DFT results

In$_{2}$PbNaBr$_{6}$ (R3) by r2SCAN+rVV10 => mean Bader effective charge Q$_{B}$ of Na 0.88 e, mean Bader effective charge Q$_{B}$ of Pb 1.21 e, mean Bader effective charge Q$_{B}$ of In 0.93 e, mean Bader effective charge Q$_{B}$ of Br -0.66 e
Ga$_{2}$CoLa$_{2}$ (C2/m) by r2SCAN => mean Bader effective charge Q$_{B}$ of La 1.14 e, mean Bader effective charge Q$_{B}$ of Co -0.53 e, mean Bader effective charge Q$_{B}$ of Ga -0.88 e